Computed values

Compound; Symmetry; Case; Functional; Remark; Result
Cu2NiPd(11-20); R-3m; 7.8 Å film; DFT-LDA; -; "average DOS within approximately ±0.2 eV of the Fermi level 1.018 states/eV per atom; degree of spin polarisation around E_F -38.45 %; largest local magnetic moment (spin contribution) 0.466 μ_B"
In2La3Mg3Pd; -; slab model of the (10-10) surface, about 13 Å thick (on the ordered crystal's own axes), with Ga for the outermost In; DFT (PBEsol); -; average DOS within approximately ±0.2 eV of the Fermi level 1.062 states/eV per atom
AlPd2Sr(010); Pmmn; 10.3 Å film; r2SCAN meta-GGA; doubtful; average DOS within approximately ±0.2 eV of the Fermi level 0.347 states/eV per atom
CuTe2Zr6(10-10); P-62m; 13.1 Å film; r2SCAN+SOC; -; average DOS within approximately ±0.2 eV of the Fermi level 1.119 states/eV per atom
CaMgPd(100); Pnma; 14.5 Å film; vdW-DF3-opt1; -; average DOS within approximately ±0.2 eV of the Fermi level 0.407 states/eV per atom
PtSbSr(11-20); P-6m2; 11.3 Å film; rev-vdW-DF2; -; average DOS within approximately ±0.2 eV of the Fermi level 0.479 states/eV per atom
Ag5Pd; Cmmm; -; r2SCAN-L; -; average DOS within approximately ±0.2 eV of the Fermi level 0.260 states/eV per atom
PRuTi(10-10); P-62m; 16.1 Å film; DFT (PBEsol); -; average DOS within approximately ±0.2 eV of the Fermi level 0.783 states/eV per atom
Ag2GaSr2(100); C2/c; 20.0 Å film; AM05; -; average DOS within approximately ±0.2 eV of the Fermi level 0.589 states/eV per atom
IrSi3Th(100); I4mm; 8.5 Å film; TASK; -; average DOS within approximately ±0.2 eV of the Fermi level 0.266 states/eV per atom
LaPd2RhSn3Y2(010); Amm2; 19.4 Å film; AM05; -; average DOS within approximately ±0.2 eV of the Fermi level 0.518 states/eV per atom
BaIn3Bi; I4mm; (100) surface, 7.3 Å film; DFT-LDA; doubtful: the cells may differ in a second way, such as a distortion that only some of them made, so their differences needn't come from the stated change; average DOS within approximately ±0.2 eV of the Fermi level 0.517 states/eV per atom
C3Nb2Ti2(001); C2/m; 5.3 Å film; r2SCAN meta-GGA; -; average DOS within approximately ±0.2 eV of the Fermi level 0.744 states/eV per atom
LaZn2In; -; (001) film, about 8 Å thick (on the ordered crystal's own axes), with Al for the outermost In; r2SCAN meta-GGA; -; average DOS within approximately ±0.2 eV of the Fermi level 0.558 states/eV per atom
B2CaIr2(010); Fddd; 6.9 Å film; rMS-RPBEl; -; average DOS within approximately ±0.2 eV of the Fermi level 0.404 states/eV per atom
AlLaPt(001); Pnma; 3.9 Å film; MS-PBEl; -; average DOS within approximately ±0.2 eV of the Fermi level 0.783 states/eV per atom